| compound | symmetry | case | theory | remark | energy of substitution [eV] |
|---|---|---|---|---|---|
| Y8Sb3Te4S | R-3m | silicon dopant on an antimony site, site fraction 1/6 | PBEsol | - | 0.35 |
| intermetallic SrNbIr | P4/nmm | zirconium dopant on a niobium site, site fraction 1/8 | PBEsol | - | -0.67 |
| Sn2Pt2S5Se3 | Pm | antimony dopant on a sulfur site (site 2 of 5), site fraction 1/10 | rVV10 | - | 1.35 |
| HfPdSb | Pnma | Bi substituting for Sb, 1 in 8 | LDA | doubtful: it includes the strain energy of another functional's geometry | 1.02 |
| Mg2CdZnS4 | I-42m | Ga substituting for Cd, 1 in 4 | N12 | doubtful: it includes the strain energy of another functional's geometry | 1.04 |
| silver bismuth chromium oxide (AgBiCr2O8) | I-4 | tungsten dopant on a chromium site (site 1 of 2), site fraction 1/8 | HSE06 | doubtful: it includes the strain energy of another functional's geometry | -3.06 |
| zirconium indium nitride (Zr2InN) | P63/mmc | phosphorus dopant on a nitrogen site, site fraction 1/8 | SCAN+rVV10 | doubtful: it includes the strain energy of another functional's geometry | 2.03 |
| Sr2RhGa | R3m | Sn substituting for Ga, 1 in 7 | PBEsol | - | 0.17 |
| intermetallic CuAl7 | P4/mmm | silver dopant on a copper site, site fraction 1/8 | r²SCAN+rVV10 | - | 0.44 |
| cesium lithium mercury selenide (CsLiHgSe2) | Cmme | gallium dopant on a mercury site, site fraction 1/6 | PET-OMat-S (machine-learned potential) | - | 0.01 |
| Sc5Si2Sb | Fmmm | Lu substituting for Sc (4-fold site), 1 in 20 | r²SCAN | - | 0.27 |
| vanadium ruthenium silicide (VRu2Si) | P4/mmm | chromium dopant on a vanadium site, site fraction 1/8 | r²SCAN | - | 0.34 |
| TaPt12In3 | P4/mmm | Zn substituting for In (site 1 of 2), 1 in 6 | HSE06 | - | 0.43 |
| CaHfGeO5 | C2/c | Cl substituting for O (site 1 of 3), 1 in 20 | r²SCAN+rVV10 | - | 4.54 |
| intermetallic Ti2NbMo3 | C2 | hafnium dopant on a molybdenum site (next to 6 Mo, 4 Nb and 4 Ti), site fraction 1/12 | r²SCAN+rVV10 | - | 0.69 |
| lithium cuprate | C2/m | selenium dopant on an oxygen site, site fraction 1/12 | HSE06 | doubtful: it includes the strain energy of another functional's geometry | 3.74 |